Computed values

DFT-PBEsol gives OTiY (P4/nmm, no. 129) (keeping the ScTiO lattice) an average DOS within approximately ±0.2 eV of the Fermi level of 0.797 states/eV per atom.
PBE0+SOC gives CsN4RbV2 (F-43m, no. 216) a computed band gap Eg of 1.9 eV.
PET-OMAD-S (machine-learned potential) predicts that SiTa2 (I4/mcm, no. 140) (+2.4% biaxial strain in (110), no Poisson relaxation) has a lowest optical phonon frequency at Γ (imaginary shown as negative) of 84.10 1/cm.
DFT-PBEsol predicts that ZnMg3 (P-6m2) has an atomic volume of 20 Å^3/atom.
DFT-r2SCAN gives BiErPt (F-43m, no. 216) (+2% biaxial strain in (001), no Poisson relaxation) a net magnetization of 1.0 Bohr magnetons per atom.
DFT (LDA) predicts that AuCu3Pd2 (P4/mmm, no. 123) has an atomic volume of 13 Å^3/atom.
rVV10 gives Br3FH2I3Sc3 (Cm, no. 8) an atomic volume of 22 Å^3/atom.
vdW-DF-cx predicts that Sn2Pb3Se2Te3 (R3m) has an atomic volume of 31 Å^3/atom.